orthorhombic SrSc2TiO6 (Pmn2_1, no. 31), neutral oxygen vacancy defect (site 1 of 4), 40 atoms/cell
functional: GW (G0W0@r2SCAN)
calculated widest gap near the Fermi level: 2.804 eV
calculated gap between filled and empty levels: 1.914 eV